Computed values

r2SCAN meta-GGA gives Zn6Ni4SrBa [Amm2] an average distance from Ba to its 21 nearest neighbors of 3.499 Å.
GGA-PBEsol predicts that Ca4N2ClI(11-20) [R-3m] (9.2 Å thick layer) has a calculated energy gap of 1.21 eV.
GGA-PBEsol predicts that the (100) surface of MgSnFeF6 [C2] (7.9 Å film) has a largest local spin magnetic moment μ_spin of 3.421 Bohr magnetons.
HSE06 hybrid DFT gives Rh3Pd [P4/mmm] (remark: doubtful: it includes the strain energy of another functional's geometry) an E_f of 0.06 eV/atom.
GGA-PBEsol predicts that a two-dimensional (2D) nanosheet of Sn2ZrS2Se4 (remark: doubtful) has an electron affinity (EA) of 5.62 eV.
GGA-PBEsol gives Cl substituting for S in Cs2PdS2 [Immm] (1 in 14) a total magnetization of the cell of 1 Bohr magnetons and a largest local spin magnetic moment μ_spin of 0.211 Bohr magnetons.
DFT-LDA gives the (100) surface of Sc2Cu2Zn3 [C2/m] (8.3 Å film) an average DOS within approximately ±0.2 eV of the Fermi level of 0.766 states/eV per atom.
r2SCAN+SOC predicts that GaIr2W(1 1 0) [P4/mmm] (10.0 Å thick layer) has a vacuum work function of 4.78 eV.
GGA-PBEsol predicts that a neutral Nb-site vacancy (VNb) (site 4 of 5) in WNb11 [Immm] (36-atom simulation cell, Nb-rich chemical potentials) has a formation enthalpy of 2.97 eV.
r2SCAN+D3(BJ) predicts that Sc substituting for V in HfVO4 [C2/m] (1 in 6) has a total magnetization of the cell of 4 Bohr magnetons and a largest local spin magnetic moment μ_spin of 0.786 Bohr magnetons.
r2SCAN meta-GGA predicts that Cd at the Cu position (CdCu) in GaCuPdY3Mg3 [P-6] (dopant: Cd, 16.7%) has a lattice parameter a of 7.539 Å, a c-axis lattice parameter of 4.039 Å, a mean dopant–neighbour distance over the 6 closest atoms of 2.828 Å and a relative change in mean atomic volume of 1.024 %.
r2SCAN+SOC predicts that a neutral Ti-site vacancy (VTi) in Mo7Ti [P4/mmm] (32-atom simulation cell, Mo-rich chemical potentials) (remark: doubtful: it includes the strain energy of another functional's geometry) has a formation enthalpy of 3.55 eV.